formula; case; functional; average bond distance between B and the amine N of the ligand [angstrom]; mean boron–oxygen distance for coordinated OH⁻ [angstrom]; number of H-bonds donated to outer-shell waters; number of solute–outer water hydrogen bonds with the solute as acceptor
[B(C2H4NO2)(OH)3]⁻(aq); "tetrahedral, singlet, ligand bound by 1 amine N; ligand, in any protonation state: glycinate"; B3LYP-D4/C-PCM with 12 explicit outer waters; 1.636; 1.458; 4; 7